formula; symmetry; case; functional; remark; result
gaseous Ni(CO)2(PH3); -; name: dicarbonyl(phosphine)nickel; binary-encounter-Bethe (BEB) theory on Hartree-Fock orbitals with an ωB97M-V threshold; "not checked against measurements; its ionization threshold is unsure; Hartree-Fock's electronic state may differ from DFT's"; "ionization rate constant K_iz for Maxwellian electrons at T_e = 2 eV 3.2e-16 m³/s; ionization rate constant K_iz for Maxwellian electrons at T_e = 3 eV 2.1e-15 m³/s; ionization rate constant K_iz for Maxwellian electrons at T_e = 5 eV 1.3e-14 m³/s; ionization rate constant K_iz for Maxwellian electrons at T_e = 10 eV 7.1e-14 m³/s"
aqueous [Zr(C₅H₇O₂)(OH)₃(H₂O)] complex; -; "distorted octahedral, singlet, ligand bound by 2 carbonyl O; ligand, in any protonation state: acetylacetonate"; ωB97M-V/SMD//B3LYP-D4 with no outer waters; -; "IAO charge on Zr 1.70 e; intrinsic atomic orbital charge on the acetylacetonate ligand -0.43 e; mean IAO charge of the hydroxo ligands -0.48 e; total IAO partial charge of the H₂O ligand 0.16 e; highest IAO charge on any H atom 0.435 e"
the reaction PF2* → PF* + F* on Al/Ni-terminated NiAl(110); -; -; r2SCAN+rVV10//rev-vdW-DF2; not checked against measurements; reaction energy for separately adsorbed reactants and products -0.71 eV
amorphous InGaZnO4 of low density (5.53 g/cm³); -; "O atom (bonded to 2 In and 1 Ga; to 3 In and 1 Ga without the defect; 1.74 Å from the defect) at interstitial H (charge -1; as a hydroxyl; nearest metals Zn at 2.4 Å, In at 2.5 Å, In at 2.5 Å, In at 2.6 Å and Ga at 2.9 Å)"; r2SCAN; "such values missed their lab check; a learned potential made the glass; it may ionize in a larger cell; metals trap two of the electrons, and in HSE06 such forms are almost never as stable as charge +1"; "¹⁷O quadrupolar coupling constant C_Q 2.41 MHz; EFG asymmetry parameter η 0.34"
GaAs; F-43m; in uniaxial strain normal to (100), lateral lattice held; RPBE; -; "tensile Cauchy stress σ at a strain of 1.2% 1.09 GPa; tensile Cauchy stress σ at a strain of 3% 2.66 GPa; tensile Cauchy stress σ at a strain of 6% 5.09 GPa; tensile Cauchy stress σ at a strain of 9% 7.29 GPa; tensile Cauchy stress σ at a strain of 12% 9.22 GPa; tensile Cauchy stress σ at a strain of 15% 10.9 GPa"
hydroxylated monoclinic HfO₂ (-111) facet with 2.3 terminal OH and 2.3 μ-OH groups per nm²; -; "N atom (bonded to H, C and Si, and to Hf of the surface; one of 2 alike) of intact adsorbed SiH2(NHtBu)2, coverage 0.76 × 10¹⁴ cm⁻²"; r2SCAN ΔSCF on r2SCAN+rVV10 geometries; its lab check passed, but had no case like this; N 1s binding energy (referenced to the vacuum level of the adsorbate-free surface, calibrated to one measured line) 402.70 eV
AsH₃ on Cl-terminated Si₀.₅Ge₀.₅(100)-(2×1), with one Cl per dimer atom; -; undissociated, 0.82 molecules/nm²; ωB97M-V//r2SCAN+rVV10; "not checked against measurements; one random arrangement of the alloy"; E_ads (negative for stable adsorption) -0.17 eV
an α-In2Se3-type monolayer of Ga2S3; -; at +1% biaxial strain, relaxed from a polar start, fourfold metal below and sixfold above; HSE06 on r2SCAN+rVV10 geometries; not checked against measurements; "out-of-plane dipole moment per unit area P_2D (positive upward) -14.45 pC/m; electrostatic potential difference (top vacuum minus bottom vacuum) -1.632 V"